DFT results

At the r2SCAN level, SrNi2Ti2O7 (Fmm2) shows an average nickel spin moment with its induced spin polarisation included of 1.88 μB. At the r2SCAN level, PrCuS2 (P21/c) shows a formation energy per atom of -1.60 eV per atom. According to r2SCAN, Ba₅Sr₂₄ (R3m, #160) has a V/N of 60.1 Å^3/atom. According to r2SCAN+rVV10, C₁₄H₂₀O₂ (P-1, #2) has an n-type DOS effective mass of 5.2 m_0, a Nc at 300 K of 3e+20 cm⁻³, an E_CB2 − E_CB1 of 0.00 eV, a hole effective mass mh* of 2.9 m_0, a hole DOS mass mdh of 4.5 m_0 and an effective density of states in the valence band at 300 K of 2.4e+20 cm⁻³. According to r2SCAN, Fe₂Al (C2/m, #12) has a spectral width of the indefinite-permittivity range of 0.00 eV and an absorptive part ε2 of the interband dielectric function averaged from 800 to 2500 nm of 34. At the r2SCAN+rVV10 level, NaBrO₂·3H₂O (P-1, #2) shows an elastic stiffness constant C11 of 30.6 GPa, an elastic stiffness constant C12 of 14.8 GPa, an elastic stiffness constant C13 of 18.6 GPa, an elastic stiffness constant C22 of 40.6 GPa, an elastic stiffness constant C23 of 18.1 GPa and an elastic stiffness constant C33 of 34.4 GPa. According to r2SCAN, Sr₆Pt₂Ag (P-31m, #162) has an average Sr Bader charge of 1.12 e, an average Pt Bader charge of -2.25 e and an average Ag Bader charge of -2.23 e. According to r2SCAN, Ta₆CoRh₅ (Immm, #71) has a Ta 5d partial density of states at the Fermi level per eV per Ta atom of 0.91, a Co 3d partial density of states at the Fermi level per eV per Co atom of 0.55 and a Rh 4d partial density of states at the Fermi level per eV per Rh atom of 0.39.